DFT results

| compound | space group | system | functional | remark | result | measured |
|---|---|---|---|---|---|---|
| W4Mo3 intermetallic | I4/mmm | (001) face, 11.0 Å film | PBEsol | - | surface energy σ 4.29 J/m^2 | - |
| tin germanide SnGe3 | R3m | - | PBE | - | D(E) averaged from about 0.4 eV below to about 0.4 eV above E_F 0.078 states/eV per atom | - |
| VO2 | Pnma | (001) surface, 8.4 Å film | PBEsol | - | E_vac − E_F 4.48 eV | VO2 (P21/c): work function = 4.81 eV |
| 2H-silicon carbide (11-20) | P63mc | 10.8 Å film, hydrogen-capped | PBEsol | - | distance between the slab's top and bottom atomic planes, not counting H 9.220 Å; smallest separation between two non-hydrogen atoms 1.874 Å | - |
| OsFeNi6 intermetallic | C2/m | neutral Fe-on-Os antisite, 32-atom cell | PBE | - | D(E) averaged from about 0.4 eV below to about 0.4 eV above E_F 1.215 states/eV per atom; spin polarization near the Fermi level -23.23 %; M_tot per cell 23.81 Bohr magnetons; largest atomic spin magnetic moment 2.962 Bohr magnetons | - |
| AlGaNP | P3m1 | - | PBE | - | incompressibility 110 GPa | - |
| HfZr2TiS8 | - | sheet | SCAN | doubtful: it includes the strain energy of another functional's geometry | alloy formation energy referenced to the corresponding Hf3TiS8 and Zr3TiS8 sheets -0.025 meV/atom | - |
| niobium vanadium oxide Nb3VO8 | Immm | - | LDA | - | magnetic moment per atom 0.18 μB/atom | - |
| Li9Al4 intermetallic | P-1 | (110) face, 13.0 Å film | PBEsol | - | D(E) averaged from about 0.2 eV below to about 0.2 eV above E_F 0.410 states/eV per atom | - |
| Al6P2As3Sb | Cm | - | SCAN | doubtful | m_e* 0.32 mₑ | - |
| Sc4Se3Te3 | P2/m | two-dimensional structure, 1 layer | PBE+D3(BJ) | - | calculated E_gap 0.54 eV | - |
| HfSSe | - | P substitutional on S in a sheet, 14.3% P | PBEsol | - | thickness d from the bottommost to the topmost atom 3.294 Å; average bond length at the dopant site (3 nearest neighbors) 2.497 Å; ΔA_atom/A_atom 2.631 % | - |
| CoNi2Al3 intermetallic | P4/mmm | (110) face, 8.0 Å film | LDA | - | E_vac − E_F 4.89 eV | - |
| HfTiN | Cmmm | - | PBEsol | - | calculated E_gap 0.00 eV | - |
| CSi3 (11-20) | P3m1 | 8.5 Å film | MEAM (force field) | - | surface energy σ 1.82 J/m^2 | - |
| hafnium zirconium selenide HfZrSe4 | R-3m | (11-20) face, 10.0 Å film | PBE | - | surface energy σ -0.31 J/m^2 | - |